Calculations on monoclinic SnBrI3 (No. 4) (1 GPa) with r2SCAN+D3(BJ) (remark: doubtful; without LO-TO splitting) yield a highest zone-center phonon of 257 cm-1. With hybrid DFT (HSE06), we obtain for tetragonal WSi (No. 129) (uniaxially strained by +2% along [100]) (remark: without LO-TO splitting) a highest zone-center phonon of 397 cm-1. Calculations on monoclinic Li2PbGeS3Se (No. 8) with DFT-PBEsol (remark: without LO-TO splitting) yield a highest zone-center phonon of 383 cm-1. With PBEsol+D3(BJ), we obtain for cubic KBaAs (No. 216) (remark: without LO-TO splitting) a highest zone-center phonon of 141 cm-1.